Simulation summary

Task: estimate the DD-r²SCAN result for the Sn$_{Si}$ defect in quartz (silicon dioxide) in P3$_{2}$21 (N↑ − N↓ equivalent to 0 μB at q = 0 and 1 μB at q = -1) (remark: the same atoms are lower as another defect; one vibration describes it poorly; such values missed their lab check).
Answer: Huang–Rhys factor S for relaxation in charge state 0 from the geometry of charge state -1 94, effective phonon energy at charge 0, 0/-1 configuration coordinate 22 meV, Huang–Rhys factor S for relaxation in charge state -1 from the geometry of charge state 0 58, effective phonon energy at charge -1, 0/-1 configuration coordinate 27 meV and 0 K emission peak width (FWHM) for capture of a VBM hole by the -1 charge state 0.65 eV

Q: What does LAK on r²SCAN geometries give for an H atom (neighbours Zn at 1.63 Å (which has 3 O), Zn at 2.13 Å (4 O), In at 2.21 Å (4 O); nearest O at 2.75 and 3.02 Å) at an O vacancy holding two H (charge +2; as one H on metal and a hydroxyl; the missing O was bonded to 2 In and 2 Zn; nearest metals Zn at 1.9 Å, Zn at 2.0 Å, In at 2.3 Å, In at 2.7 Å and Ga at 3.5 Å) in low-density amorphous structure of InGaZnO$_{4}$ at 5.24 grams per cubic centimetre (remark: such values missed their lab check, which had only other elements; a learned potential made the glass)?
A: The C_Q(²H) is 0.057 MHz and the EFG asymmetry parameter η is 0.35.

Task: estimate the r²SCAN+rVV10//rev-vdW-DF2 result for the reaction cyclo[C(CHCH3)CCHCHCH]* + O* → cyclo[C(CHCH2)CCHCHCH]* + OH* on Ru(10-15) (remark: not checked against measurements).
Answer: reaction energy relative to isolated adsorbed species, without coadsorbate interactions -0.31 eV